* Ni₂Pt₃Fe₅ [No. 123]: EAM (force field) volume per atom 12.1 Å3/atom
* Nb₃Ta₂CN₄ [No. 8]: PBE+rVV10L density of states within about 0.2 eV of the Fermi energy 0.324 states/eV per atom
* Zn₂Na₂O₃ [No. 96], under biaxial strain of +2% in the (100) plane, other dimensions fixed: PET-OMat-S+D3(BJ) (machine-learned potential) E_strain 5.390 meV atom⁻¹, average in-plane stress (tensile positive) 3.187 GPa
* LaTe2 [Pa-3]: r²SCAN+D3(BJ) heat of formation -1.25 eV per atom
* PbAs₂Nb₂O₉ [No. 139]: DFT-LDA (remark: doubtful: it includes the strain energy of another functional's geometry) heat of formation -2.20 eV per atom
* CoMnS [No. 216]: DFT (PBE) volume per atom 13.5 Å3/atom
* Al₃AsSb₂ [No. 119]: DFT (PBE) heat of formation -0.25 eV per atom
* Nb₃VN₄ [No. 166], under an applied pressure of 8 GPa: r2SCAN meta-GGA volume per atom 10.0 Å3/atom